{"compound": "Ga4 Ir3 Pt1 Sr2", "space_group": "P-4m2", "system": "Al-for-Ga substitution (site 1 of 3), substitution level 1/16", "method": "MACE-MPA-0 (machine-learned potential)", "substitution energy [eV]": -0.40}
{"compound": "BaLa2PdO5", "space_group": "P4/mbm", "system": "Fe substituting for Pd, 1 in 4", "method": "r2SCAN+rVV10", "substitution energy [eV]": -0.91}